DFT results

Formula  System  Method  Remark  Relative enthalpy ΔH at 298 K (isolated reactants taken as zero) [kJ mol⁻¹]
intermediate of the gas-phase ligand exchange CoCp2 + AlH3 → CoHCp + AlH2Cp  doublet, with both the old and the new bonds  r2SCAN-D4//ωB97X-D3(BJ)  not checked against measurements  -74.5
the reactant complex of the gas-phase abstraction ReF6 + H → ReF5 + HF  triplet  PW6B95-D3(BJ)//ωB97X-D3(BJ)  not checked against measurements; strong spin-orbit coupling is left out  0.3
product-side complex on the gas-phase ligand-exchange pathway from WF6 + AlH3 to WHF5 + AlH2F  singlet  r2SCAN-D4//ωB97X-D3(BJ)  not checked against measurements  -168.0
reactant complex of the gas-phase ligand exchange Ni(tmeda)Cl2 + SiH2Cl2 → NiH(tmeda)Cl + SiHCl3  triplet; tmeda: tetramethylethylenediamine  r2SCAN-D4//ωB97X-D3(BJ)  not checked against measurements  -20.1
reactant-side complex (gas-phase addition, MoOF4 + CH3OH → Mo(CH3O)(OH)F4)  singlet  ωB97M-V//ωB97X-D3(BJ)  not checked against measurements  -31.7
ligand-exchange intermediate for ZnCl2(g) + Al(CH3)3(g) → Zn(CH3)Cl(g) + Al(CH3)2Cl(g)  singlet, with both the old and the new bonds  ωB97M-V//ωB97X-D3(BJ)  not checked against measurements  -94.7
ligand-exchange intermediate for B(CH3)3(g) + AlH3(g) → BH(CH3)2(g) + AlH2(CH3)(g)  singlet, with both the old and the new bonds  PBE0-D3(BJ)//ωB97X-D3(BJ)  not checked against measurements  -84.5
reactant complex (RC) for gas-phase formation of MoO(OB(OSiH3)2)(OH)Br2 from MoO2Br2 and B(OH)(OSiH3)2  singlet; second reactant: a molecular model of boron's hydroxyl; surface modeled: silica  ωB97M-V//ωB97X-D3(BJ)  not checked against measurements  -28.7
reactant complex of the gas-phase reaction Ru(EtCp)(dmpd) + Si(OH)(NH2)3 → Ru(OSi(NH2)3)(dmpd) + EtCpH  singlet; second reactant: a molecular model of a silanol on nitride; surface modeled: silicon nitride; EtCpH: 1-ethylcyclopentadiene, dmpd: 2,4-dimethylpentadienyl  PW6B95-D3(BJ)//ωB97X-D3(BJ)  not checked against measurements  -35.1
the reactant complex of the gas-phase abstraction GaF3 + H → GaF2 + HF  doublet  ωB97M-V//ωB97X-D3(BJ)  not checked against measurements  -3.3
reactant-side complex (gas-phase ligand exchange, ScCl3 + SiH2Cl2 → ScHCl2 + SiHCl3)  singlet  r2SCAN-D4//ωB97X-D3(BJ)  not checked against measurements  -65.1
the reactant complex of the gas-phase ligand exchange RhCl(CO)2 + Al(C2H5)3 → Rh(C2H5)(CO)2 + Al(C2H5)2Cl  singlet  PW6B95-D3(BJ)//ωB97X-D3(BJ)  not checked against measurements  -141.6
the reactant complex of the gas-phase reaction Al(CH3)3 + Si(O)(OSiH3)2 → Al(OSi(CH3)(OSiH3)2)(CH3)2  singlet; second reactant: a molecular model of a silanone, which is an Si=O; surface modeled: silica  PW6B95-D3(BJ)//ωB97X-D3(BJ)  not checked against measurements  -30.3
reactant-complex minimum on the gas-phase potential energy surface for the oxidative addition Ru(CO)3 + CH3OH → RuH(CH3O)(CO)3  singlet  PW6B95-D3(BJ)//ωB97X-D3(BJ)  not checked against measurements  -101.1
product-side complex on the gas-phase ligand-exchange pathway from IrCl(CO)3 + Zn(C2H5)2 to Ir(C2H5)(CO)3 + Zn(C2H5)Cl  singlet  r2SCAN-D4//ωB97X-D3(BJ)  not checked against measurements  -111.0
an intermediate of the gas-phase reaction SiCl(CH3)3 + Si(NH2)4 → Si(CH3)3(NH2) + SiCl(NH2)3  singlet, whose only reacting bonds are the old Si-N and the new Si-N; second reactant: a molecular model of an amino group; surface modeled: silicon nitride  r2SCAN-D4//ωB97X-D3(BJ)  not checked against measurements  3.4